{"formula": "magnesium zinc indium oxide MgZnIn4O8", "sg": "R3m", "case": "neutral O vacancy defect (v_{O}) (next to 2 In, 1 Mg and 1 Zn), 28-atom simulation cell, with respect to the elemental phases", "xc": "PBEsol", "defect formation energy [eV]": 4.1}
{"formula": "ordered Pd5Se0.5S0.5", "sg": "P-1", "xc": "PET-OMat-S (machine-learned potential)", "bulk modulus [GPa]": 140}
{"formula": "Si8CGe7", "sg": "Cm", "xc": "r2SCAN", "lattice constant a [Å]": 12.55, "lattice constant b [Å]": 7.599, "lattice constant c [Å]": 9.082}
{"formula": "calcium iron nitride Ca3FeN3", "sg": "Cmcm", "case": "(110)-oriented surface, 12.8 Å slab", "xc": "PBEsol", "net moment [μB/atom]": 0.4}
{"formula": "cesium platinum phosphide Cs2PtP2", "sg": "C2/c", "xc": "PBEsol", "lattice constant a [Å]": 6.701, "lattice constant b [Å]": 14.81, "lattice constant c [Å]": 6.203}
{"formula": "barium scandium niobium oxide Ba4ScNb3O12", "sg": "Im-3m", "case": "neutral Nb vacancy defect (v_{Nb}), 40-atom host supercell", "xc": "r2SCAN", "mean outward shift of the defect site's first shell of neighbours [Å]": 0.166, "largest shift of a host atom [Å]": 0.226}
{"formula": "Mg3CdZn2S6", "sg": "R3m", "xc": "HSE06", "calculated widest gap near the Fermi level [eV]": 3.021, "calculated gap between filled and empty levels [eV]": 3.021}
{"formula": "Sc-Pd-Ni compound Sc4PdNi3", "sg": "R-3m", "case": "(10-10)-oriented surface, 6.5 Å slab", "xc": "r2SCAN+rVV10", "work function [eV]": 3.4}